Simulation summary

We ran DFT-LDA on NiCoSi4(100) (Pmmn) (film thickness 3.8 Å) (remark: doubtful: it includes the strain energy of another functional's geometry) and found that its surface energy is 1.89 J/m2. We ran HSE12s on Pt3Rh(100) (I4/mmm) (film thickness 3.9 Å) (remark: doubtful) and found that its density of states within about 0.2 eV of the Fermi level is 0.686 states/eV per atom. When neutral v_I in a sheet of MnMg2I6 (36 atoms/cell) is calculated with vdW-DF-C09, the net spin moment of the cell is 19 μB and the largest spin moment on one atom is 4.324 μB. When CrTi2Hf2N4 (Cm) is calculated with SevenNet-l3i5 (machine-learned potential), the formation energy is -1.35 eV/atom. We ran HSE06 hybrid DFT on Pb substituting for Sc (site 2 of 2) in YScO3 (R3) (1 in 8) and found that its lattice constant a is 5.669 Å, its lattice constant c is 14.74 Å, its mean distance from the doped site to its 6 nearest neighbours is 2.438 Å and its change in volume per atom is 0.819 %. When C_N (site 1 of 3) in In2NP (P3m1) (1-in-9 replacement) is calculated with DFT (PBEsol), the substitution energy is 2.12 eV. We ran HISS on an ultrathin sheet of CdI2-type SiS2 (P-3m1) (2 monolayers) and found that its electron effective mass is 0.26 m_e. We ran r2SCAN meta-GGA on Ga2LaSi2(10-11) (P-3m1) (film thickness 13.0 Å) and found that its mean distance to the nearest neighbour is 2.598 Å, its distance between the film's outermost nuclei is 10.34 Å and its shortest distance between two atoms is 2.448 Å. When AuRhMg2 (P4/mmm) is calculated with r2SCAN+D3(BJ)-ATM, the volume is 15.7 Å³/atom. In experiments on WO2 (monoclinic, P21/c), the formation enthalpy is -589.5 kJ/mol (298 K). When WO2 (Pbcn) is calculated with SCAN (remark: doubtful: it includes the strain energy of another functional's geometry), the formation energy is -2.02 eV/atom. We ran AM05 on Zr_Zn in stannite SnZnCu2S4 (1-in-4 replacement) (remark: doubtful: it includes the strain energy of another functional's geometry) and found that its substitution energy is -0.55 eV. We ran r2SCAN meta-GGA on neutral v_Ir (next to 10 Ir and 2 Nb) in Ir7Nb (Fm-3m) (32 atoms/cell) and found that its mean outward shift of the defect site's first shell of neighbours is -0.026 Å and its largest shift of a host atom is 0.110 Å. We ran r2SCAN+SOC on ZnPt5Rh4(110) (P4/mmm) (film thickness 3.9 Å) and found that its work function is 5.42 eV. When Sn2NiPd(10-10) (P-3m1) (film thickness 13.9 Å) is calculated with HSE06 hybrid DFT, the density of states within about 0.2 eV of the Fermi level is 0.396 states/eV per atom. When Al4CuNi2 (Amm2) is calculated with MS1 (remark: doubtful: it includes the strain energy of another functional's geometry), the formation energy is -0.46 eV/atom. We ran r2SCAN meta-GGA on a sheet of WSnS4 (Cm) (1 layer) (remark: doubtful: it includes the strain energy of another functional's geometry) and found that its formation energy is -0.35 eV/atom. As measured, undoped Ta2SrO6 (orthorhombic, Pnma) has a band gap of 4.4 eV. We ran HSE06 hybrid DFT on Ru_Ta in alpha-Ta2SrO6 (1-in-8 replacement) and found that its calculated widest gap near the Fermi level is 2.617 eV, its calculated gap between filled and empty levels is 2.617 eV, its net spin moment of the cell is 3 μB and its largest spin moment on one atom is 1.778 μB. When CuCd3Ca4O8 (I4/mmm) is calculated with AM05, the density of states within about 0.4 eV of the Fermi level is 0.168 states/eV per atom. We ran r2SCAN meta-GGA on Ga substituting for Si (6-fold site) in HfGe2Si3N8 (C2/m) (1 in 6) (remark: doubtful) and found that its net spin moment of the cell is 0.487 μB and its largest spin moment on one atom is 0.082 μB. We ran DFT (PBEsol) on Cs4BeAs2 (R-3m) and found that its electron effective mass is 0.29 m_e. We ran DD-RSH-CAM on SrRbSb (P4/nmm) and found that its calculated band gap is 2.13 eV. We ran HSE06+D3(BJ) on Ta_Zr in ZrGeSSe3 (Cmc21) (1-in-6 replacement) (remark: doubtful: a hybrid seldom loses a moment, so this one has probably kept a false state from its start) and found that its calculated widest gap near the Fermi level is 0.873 eV, its calculated gap between filled and empty levels is 0.000 eV, its net spin moment of the cell is 0.000 μB and its largest spin moment on one atom is 0.001 μB. We ran DFT (PBEsol) on the (111) surface of L12 PtNi3 (Pm-3m) (8.3 Å film) and found that its mean distance to the nearest neighbour is 2.504 Å, its distance between the film's outermost nuclei is 6.255 Å and its shortest distance between two atoms is 2.487 Å. When InRuSc2(110) (P4/mmm) (film thickness 6.9 Å) is calculated with r2SCAN meta-GGA, the surface energy is 1.60 J/m2.